1. dicobalt hexacarbonyl tert-butylacetylene adsorbed on Si(111), with one H on each top Si atom, coverage 0.87 per nm², intact: RPBE-D3//r²SCAN+rVV10 (remark: not checked against measurements) adsorbate binding energy Eb (more negative = stronger binding) -0.66 eV
2. *CHNH2 → *CHNH + *H on the Al/Co-terminated CoAl(110) facet: rev-vdW-DF2 (remark: not checked against measurements) energy change of the surface reaction, each species adsorbed on its own -0.98 eV
3. gas-phase release of a singly charged oxygen cation from ScO(OH)⁺ to form Sc(OH): ωB97M-V//ωB97X-D3(BJ) (remark: not checked against measurements; spin-contaminated) fragmentation energy at 0 K 11.60 eV
4. protonolysis reaction MoF6 + HN(CH3)2 → Mo(N(CH3)2)F5 + HF in the gas phase: transition-state theory with Eckart tunneling on PW6B95-D3(BJ)//ωB97X-D3(BJ) (remark: the same calculation in ωB97M-V missed its lab check on rates) common logarithm of the high-pressure limiting rate coefficient in cm³ molecule⁻¹ s⁻¹ at 100 °C -21.5, common logarithm of the high-pressure limiting rate coefficient in cm³ molecule⁻¹ s⁻¹ at 200 °C -20.1, common logarithm of the high-pressure limiting rate coefficient in cm³ molecule⁻¹ s⁻¹ at 300 °C -19.0, common logarithm of the high-pressure limiting rate coefficient in cm³ molecule⁻¹ s⁻¹ at 400 °C -18.3
5. Rh(111) with an adatom, reaction Rh* + 2 Hhfac(g) → Rh(hfac)2(g) + H2(g) at the added Rh atom (originally bonded to 3 Rh), 1.55 nm² cell: r²SCAN+rVV10 (remark: not checked against measurements; r2SCAN+rVV10's magnetism here may be an artefact) overall reaction energy per removed atom 0.08 eV
6. aqueous-phase oxidation of SiF3-H at the Si-H bond by the HO2⁻ anion, 3 further explicit waters, etchant at 1 mol/L, multistep oxidation: r²SCAN-D4/SMD//B3LYP-D4 (remark: this method missed its lab check; the change with temperature is unreliable) log10(k_Eyring/s⁻¹) per bond at 80 °C with 1 mol/L etchant 8.8
7. TaCr2 (space group P63/mmc), r2SCAN structure: r²SCAN + Boltzmann transport with a constant mean free path (remark: not checked against measurements) three-axis-averaged transverse orbital Δρ/ρ(0) at Bℓ = 100 T nm (ℓ the mean free path) 1.2 %, three-axis-averaged transverse orbital Δρ/ρ(0) at Bℓ = 1000 T nm (ℓ the mean free path) 29 %, orbital Δρ/ρ (B ∥ I, three-axis average, Bℓ = 100 T nm) 0.38 %, orbital Δρ/ρ (B ∥ I, three-axis average, Bℓ = 1000 T nm) 7.0 %
8. zinc-blende AlAs (space group F-43m), C on Al's site, neutral, 1 unpaired electron, 1e20 defects/cm³: r²SCAN + T-matrix and Boltzmann transport (remark: this method missed its lab check; leaves out scattering by the defect's spin or reorientation; the change in the bonds probably reaches beyond the atoms calculated) κ_lat(200 K) 72.7 W/mK, κ_lat(400 K) 41.4 W/mK, κ_lat(600 K) 28.7 W/mK
9. gaseous HI, 10 Pa in 100 Pa of N2: unimolecular rate theory on r²SCAN-D4//PBE0-D3(BJ) (remark: the same calculation in ωB97M-V missed its lab check on main-group rates) log k upper limit (base 10, k in s⁻¹) for total one-step unimolecular decomposition at 100 °C -33.0, log k upper limit (base 10, k in s⁻¹) for total one-step unimolecular decomposition at 200 °C -24.6, log k upper limit (base 10, k in s⁻¹) for total one-step unimolecular decomposition at 300 °C -19.2, log k upper limit (base 10, k in s⁻¹) for total one-step unimolecular decomposition at 400 °C -15.3
10. gas-phase reaction Co(MeCp)(C2H4)2 → Co(MeCp)(C2H4) + C2H4: PBE0-D3(BJ) (remark: this method missed its lab check) DH_298 (bond dissociation enthalpy) 54.3 kJ/mol, ΔrS(298 K, 1 bar) 203 J/(mol K)
11. aqueous half-reaction [Ir(OH)5(H2O)]⁻ + e⁻ ⇌ [Ir(OH)5(H2O)]²⁻: ωB97M-V/SMD//B3LYP-D4 with 12 explicit outer waters (remark: the method's mean absolute error on like measurements is 0.19 V) standard electrode potential vs SHE 0.17 V
12. rock-salt polymorph of MgO, (001) film at +2% biaxial strain, space group I4/mmm, pseudocubic axes a ≤ b, single domain at 0 K and fixed strain: r²SCAN+rVV10 with PBEsol's Born charges and ε∞ (remark: not checked against measurements; r2SCAN+rVV10 misses the rise in permittivity seen in real (Be,Mg)O films) through-thickness large-signal dielectric constant κ for a ±1 MV/cm field swing 8.10, electric-field-induced polarisation normal to the film plane at 1 MV/cm 0.63 μC cm⁻², stored energy density U (E = 1 MV/cm, out of plane) 0.31 J/cm³
13. hydroxylated (0001) slab of hexagonal La2O3 (OH coverage: 10.0 nm⁻²), surface O atom (bonded to H and 3 La, and to Hf of the adsorbate; donating an H bond to N; 0.1 Å below the adsorbate-free surface's top heavy atom) beside the adsorbed product of the step O-H* + Hf(NMe2)4 → O-Hf(NMe2)3* + HNMe2, coverage 0.83 per nm²: r²SCAN+rVV10 (remark: one of several forms of this termination; the surface is metastable, as it has a lower form; the product may have lower forms) O-H bond distance 0.97 Å, minimum bond distance r_min(O–La) 2.71 Å, O-La bond length (max) 2.97 Å, bond length between surface O and adsorbate Hf 2.41 Å, d(H···N) of the donated H-bond 2.32 Å
14. dissociative electron attachment to gas-phase GaH2(NiPr2) yielding GaH(NiPr2)⁻ + H: PBE0-D3(BJ)//ωB97X-D3(BJ) (remark: not checked against measurements) 0 K thermochemical threshold energy 2.01 eV
15. reaction Ru(PhEt)* + O* → Ru(cyclo[C(CH2CH2)CHCHCHCHCH])* + OH* on Ru(10-15), PhEt: ethylbenzene: optB88-vdW//rev-vdW-DF2 (remark: the same calculation in rev-vdW-DF2 missed its lab check) energy barrier measured from the isolated adsorbed reactants 1.86 eV
16. missing O atom with S added, near the boundary of amorphous Al2O3 on amorphous InGaZnO4, 5.1 Å into the amorphous Al2O3 from interface 1: hybrid DFT (HSE06) (remark: one site in one model) net spin magnetic moment in charge state +2 0.00 Bohr magnetons, d(S–O), shortest bond of the S atom, q = +2 1.644 Å, IAO partial charge on S (charge state +2) 0.23 e